Compound & Case & Functional & Remark & Result \\
\hline
SiCl$_{3}$N(C(CH$_{3}$)(NCH(CH$_{3}$)$_{2}$))(CH(CH$_{3}$)$_{2}$)* → iPr-amd* + SiCl$_{3}$* on the Co/Si-terminated CoSi$_{2}$(110) surface & iPr-amd: N,N'-diisopropylacetamidinate & RPBE//rev-vdW-DF2 & a lower, chelated state may have been missed; only an estimate, as no saddle converged; the reactant is unbound in this method, so this means little & activation barrier from the adsorbed reactant 1.71 eV \\
the reaction Al(C2H5)3* + RuCl2(CO)3* → Al(C2H5)3Cl* + RuCl(CO)3* on Al/Ru-terminated RuAl(110) & - & harmonic transition-state theory on RPBE//rev-vdW-DF2 & the barrier may be too low, as DFT didn't follow the whole path & log10 of the forward rate constant in s⁻¹ (200 °C, per site at unit coverages) 2.3; log10 of the forward rate constant in s⁻¹ (300 °C, per site at unit coverages) 4.1; log10 of the forward rate constant in s⁻¹ (400 °C, per site at unit coverages) 5.4 \\
amorphous HfO$_{2}$ surface with 6.7 OH groups per nm² & band of the Hf-O stretch of O bonded to Hf and Mo (the lower in wavenumber of 2 such; one mode per cell) at the reacting site after the step O-H* + MoO2Cl2 → O-MoO2Cl* + HCl, cell covering 1.2 square nanometres & rev-vdW-DF2 & not checked against measurements; one small patch, and a learned potential made the glass; the product may have lower forms & infrared intensity (per cell, field normal to the surface) 42 km/mol \\
pristine α-Al$_{2}$O$_{3}$(0001) & band of the antisymmetric Al-O stretch of O bonded to three Al and Hf (mixed with the Al-O stretch of O bonded to three Al and Hf; Hf-O stretch of O bonded to three Al and Hf; the lower in wavenumber of 2 such; one mode per cell) at the reacting site before the step HfCl3* → HfCl2* + Cl* (earlier: HfCl4 dissociates at its bond to Cl), cell covering 1.4 square nanometres & rev-vdW-DF2 & not checked against measurements; other bonds also changed, which the equation doesn't show & infrared intensity (per cell, field normal to the surface) 83 km/mol \\